According to PBEsol on HSE06 geometries, $\mathrm{V_{N}}$–$\mathrm{Y_{Al}}$ in w-AlN (charge -2, spin 1/2, about Cs symmetry, nucleus: N with 4 Al at 1.86 to 1.99 Å, 3.53 Å from the atom with the most spin, mean of 2 alike) (remark: the sign means little, as η is near 1) has a ¹⁴N NQCC of -0.27 MHz.